Computed values

monoclinic HfO2 (P21/c), Re on Hf's site, in its lowest form at each charge / DD-r²SCAN (remark: the supercell may bias an open shell's anisotropy; not checked against measurements) / slope of the formation energy with tensile biaxial strain in the (001) plane (charge -1, Fermi level at the valence band top): 3 meV/% / slope of the formation energy with tensile strain under uniaxial stress along [100] (charge -1, Fermi level at the valence band top): -72 meV/%